one Ag adatom on the W(110) surface biaxially compressed by 1.5% by r2SCAN+rVV10 → distance to the nearest W atom (at the easiest hop's saddle) 2.70 Å, height above the clean surface's outermost atom (at the easiest hop's saddle) 2.32 Å, Bader charge (at the easiest hop's saddle) -0.13 e, magnitude of its Hirshfeld spin moment (at the easiest hop's saddle) 0.00 μB